- Ga3PAs2 [P3m1, No. 156], at the lattice parameters of In3PAs2: PBE K0 17 GPa